Crystal	Symmetry	Functional	Result	measured
IrCu$_{3}$H$_{6}$	P$\bar{3}$1c	HSE	theoretical lowest direct bandgap 1.15 eV	-
Cs$_{2}$TiO$_{3}$	Cmcm	r2SCANh	theoretical lowest direct bandgap 4.90 eV; ρ 4.30 g cm⁻³; energy relative to competing phases 13 meV atom⁻¹	-
BaSrBeP2	C2/m	HSE	theoretical lowest direct bandgap 1.50 eV	-
PbHfBr$_{6}$	P$\bar{3}$1c	HSE	theoretical lowest direct bandgap 3.37 eV	-
CaPbMnO$_{4}$	Aea2	r²SCAN	theoretical lowest direct bandgap 1.00 eV	-
CsI	P-6m2	HSE	theoretical lowest direct bandgap 4.59 eV; ρ 3.64 g cm⁻³; energy relative to competing phases 34 meV atom⁻¹	CsI (Pm-3m): band gap = 6.4 eV (host lattice of activated phosphor); CsI (cubic, Pm-3m): density = 4.51 g/cm³ (298 K)
anorpiment (As$_{2}$S$_{3}$)	-	HSE	theoretical lowest direct bandgap 2.94 eV	As2S3 (phase not stated): smallest direct gap = 2.9 eV (single crystal, 10 K, strong direct-transition edge, optical absorption)
Ag$_{2}$Mg$_{2}$TeO$_{6}$	C2/m	HSE	theoretical lowest direct bandgap 2.83 eV	-
K2CrBr4	P4/mmm	r2SCAN+rVV10	theoretical lowest direct bandgap 2.42 eV	-
La2NiCoO6	R-3	r2SCAN+U	theoretical lowest direct bandgap 1.11 eV	-
Ca$_{2}$CdSnS$_{4}$	Pmmm	HSE	theoretical lowest direct bandgap 1.71 eV	-
PtTe$_{2}$Br$_{6}$	P$\bar{1}$	HSE	theoretical lowest direct bandgap 2.20 eV	-
Mn4NBr5	P31m	r2SCAN+U+rVV10	theoretical lowest direct bandgap 2.81 eV	-
Tl$_{2}$PbHfS$_{4}$	P2/m	HSE	theoretical lowest direct bandgap 1.10 eV	-
PtSeBr	C2/m	HSE06+D3	theoretical lowest direct bandgap 1.99 eV; ρ 8.33 g cm⁻³; energy relative to competing phases 47 meV atom⁻¹	-
KPd2Br5	C2/c	HSE	theoretical lowest direct bandgap 1.75 eV	-